Compound; Case; Functional; Remark; Result
α-cristobalite SiO2(101) with 4.9 single silanols per nm²; band of the antisymmetric Hf-Cl stretch of Cl bonded to Hf (one mode per cell) at the reacting site after the step Zr-O-H* + HfCl4 → Zr-O-HfCl3* + HCl (earlier: ZrCl4 binds at O-H and loses Cl as HCl, then H2O replaces the grafted group's Cl with OH, releasing HCl (three times)), 1.6 nm² cell; r2SCAN+rVV10; the product may have lower forms; "average length of the stretching bonds 2.403 angstrom; interatomic force constant along the bond axis, from the Cartesian Hessian 9.8 eV/Å²"
clean Ru(0001) surface; "band of the antisymmetric N-C stretch of CH3 bonded to N (the highest in wavenumber of 3 such; one mode per cell) at the reacting site after the step Ti(NMe2)4 → Ti(NMe2)3* + NMe2*, computational cell 1.0 nm² in area"; PBEsol; the product may have lower forms; average length of the stretching bonds 1.440 angstrom
clean Mo(110) surface; band of the Si-H stretch of SiH bonded to three Mo (one mode per cell) at the reacting site before the step SiH3* → SiH2* + H* (earlier: SiH4 dissociates at its bond to H), computational cell 1.1 nm² in area; rev-vdW-DF2; -; average length of the stretching bonds 1.497 angstrom
a-InGaZnO4 with 6.9 surface OH sites per nm²; band of the antisymmetric C-H stretch of CH3 bonded to Al (2 modes per cell) at the reacting site before the step O-AlMe(OiPr)* + H2O → O-Al(OH)(OiPr)* + CH4 (earlier: AlMe2(OiPr) monomer binds at O-H and loses Me as CH4), computational cell 1.2 nm² in area; r2SCAN+rVV10; one small patch, and a learned potential made the glass; "average length of the stretching bonds 1.095 angstrom; interatomic force constant along the bond axis, from the Cartesian Hessian 29.8 eV/Å²"
hydroxylated α-Al2O3(0001), with 15.3 bridging OH per nm²; "band of the O-H stretch of weakly hydrogen-bonded OH bonded to two Al (the lower in wavenumber of 2 such; one mode per cell) at the reacting site before the step O-SiMe3* + TiCl4 → O-TiCl3* + SiMe3Cl (earlier: SiMe3(NMe2) binds at O-H and loses NMe2 as HNMe2), 1.4 nm² cell"; r2SCAN+rVV10; -; "average length of the stretching bonds 0.957 angstrom; interatomic force constant along the bond axis, from the Cartesian Hessian 50.4 eV/Å²; H-bond length d(H···C) 2.28 angstrom"
NH2/NH-terminated β-Si3N4(0001) (6.0 NH2 nm⁻², 6.0 NH nm⁻²); band of the Si-N stretch of NH2 bonded to Si (one mode per cell) at the reacting site after the step N-Hf(NH2)(NMe2)2* + NH3 → N-Hf(NH2)2(NMe2)* + HNMe2 (earlier: Hf(NMe2)4 binds at N-H and loses NMe2 as HNMe2, then NH3 replaces the grafted group's NMe2 with NH2, releasing HNMe2), computational cell 1.5 nm² in area; PBEsol; "another conformer than in r2SCAN+rVV10; the product may have lower forms"; average length of the stretching bonds 1.714 angstrom
Si(100)-(2×1):H with one H bonded to each Si of every dimer; "band of the Si-H stretch of SiH bonded to three Si (the higher in wavenumber of 2 such; one mode per cell) at the reacting site after the step Si-H* + Hf(NEt2)4 → Si-Hf(NEt2)3* + HNEt2, computational cell 1.2 nm² in area"; r2SCAN+rVV10; the product may have lower forms; "average length of the stretching bonds 1.489 angstrom; interatomic force constant along the bond axis, from the Cartesian Hessian 16.2 eV/Å²"
clean Ir(111) surface; "band of the C-H stretch of CH3 bonded to O (the highest in wavenumber of 3 such; one mode per cell) at the reacting site before the step OMe* + H* → MeOH (earlier: MeOH dissociates at a bond to H), computational cell 1.0 nm² in area"; r2SCAN+rVV10; -; "average length of the stretching bonds 1.097 angstrom; interatomic force constant along the bond axis, from the Cartesian Hessian 28.6 eV/Å²"
hydroxyl-covered (0001) facet of hexagonal-phase La2O3 (10.0 OH/nm²); band of the O-H stretch of OH bonded to Hf and La (one mode per cell) at the reacting site after the step O-H* + O-HfCl3* → (O)2HfCl2* + HCl (earlier: HfCl4 binds at O-H and loses Cl as HCl), computational cell 1.2 nm² in area; r2SCAN+rVV10; "one of several forms of this termination; the product may have lower forms"; "average length of the stretching bonds 0.962 angstrom; interatomic force constant along the bond axis, from the Cartesian Hessian 49.8 eV/Å²"
hydroxylated (-111) face of monoclinic-phase HfO2 with singly coordinated OH at 2.3 nm⁻² and bridging OH at 2.3 nm⁻²; "band of the S-C stretch of CH3 bonded to S (mixed with the skeletal bend at S bonded to C and three O; one mode per cell) at the reacting site after the step OH* + MeSO3H → O3SMe* + H2O, computational cell 1.3 nm² in area"; rev-vdW-DF2; the product may have lower forms; average length of the stretching bonds 1.773 angstrom
ZnS(110) (B3 structure) with a partially dissociated H2S layer (1:1 with surface Zn, one-third present as SH + H); band of the less bonded S-H stretch of hydrogen-bonded SH2 bonded to Zn (2 modes per cell) at the reacting site before the step S-H* + MoO2Cl2 → S-MoO2Cl* + HCl, computational cell 1.2 nm² in area; r2SCAN+rVV10; -; "average length of the stretching bonds 1.362 angstrom; interatomic force constant along the bond axis, from the Cartesian Hessian 21.3 eV/Å²; H-bond length d(H···S) 2.55 angstrom"
Si0.5Ge0.5(100), with OH on each dimer's Si and H on its Ge, on alternate sides of the row; band of the Ge-H stretch of GeH bonded to Ge and two Si (one mode per cell) at the reacting site before the step O-H* + MoO2Cl2 → O-MoO2Cl* + HCl, 1.2 nm² cell; rev-vdW-DF2; one random arrangement of the alloy; average length of the stretching bonds 1.559 angstrom